First-principles data

Ba2FeInO5 (space group Imma) was studied in r²SCAN+U, where its mean Bader charge (Ba) equals 1.56 e, its mean Bader charge (Fe) equals 1.72 e, its mean Bader charge (In) equals 1.93 e and its mean Bader charge (O) equals -1.35 e.

F6Tl2Zr (space group P4_2/mnm) was studied in r2SCAN, where its mean Bader charge (Tl) equals 0.91 e, its mean Bader charge (Zr) equals 2.87 e and its mean Bader charge (F) equals -0.78 e.